Q: What does DFT (r2SCAN) give for Al3CoMo2 (P63/mmc, No. 194)?
A: The density is 6.72 g/cm³, the energy above competing phases is 85 meV/atom, the cohesive energy is 4.77 eV/atom and the states at Fermi level is 0.62 per eV per atom.

Q: What does r²SCAN+rVV10 give for CaRb4F6 (R-3c, No. 167)?
A: The density is 3.80 g/cm³, the energy above competing phases is 18 meV/atom and the cohesive energy is 4.27 eV/atom.

Task: estimate the DFT (r2SCAN) result for Mg3Y4Si2 (Amm2, No. 38).
Answer: density 3.53 g/cm³, energy above competing phases 151 meV/atom, cohesive energy 3.79 eV/atom and states at Fermi level 0.54 per eV per atom

Task: estimate the HSEsol result for CuMg16Ge16Sb31 (P2, No. 3).
Answer: density 4.62 g/cm³ and energy above competing phases 117 meV/atom

Q: What does DFT (r2SCAN) give for Sn10RhGe4AsO32 (Fmmm, No. 69)?
A: The density is 6.74 g/cm³, the energy above competing phases is 50 meV/atom and the cohesive energy is 4.78 eV/atom.

Task: estimate the DFT (r2SCAN) result for NaZr2(AsO4)3 (R-3c).
Answer: density 3.66 g/cm³, energy above competing phases -33 meV/atom and cohesive energy 5.33 eV/atom

Task: estimate the DFT (r2SCAN) result for SnBe2SiN4 (Pc, No. 7).
Answer: density 4.77 g/cm³, energy above competing phases 50 meV/atom and cohesive energy 5.22 eV/atom

Task: estimate the DFT (r2SCAN) result for CdCu2Ge5S12 (I-4, No. 82).
Answer: density 3.76 g/cm³, energy above competing phases 29 meV/atom and cohesive energy 3.59 eV/atom